Simulation summary

DFT-PBEsol run on PbAl₂ZrO₆ in P4/mmm finished: computed lowest direct bandgap = 2.643 eV